Calculated properties

LAK on r²SCAN geometries gives InAlP2 in the P-4m2 structure with 6.25% substitution of Al by Sn (6.8×10²⁰ cm⁻³) (ordered alloy, neutral dopants in a periodic supercell, undoped r2SCAN lattice parameters, without SOC) (remark: not checked against measurements) a share of the conduction band edge on Sn of 3.7 % and a spin splitting of the conduction band edge (minority minus majority) of 0.016 eV.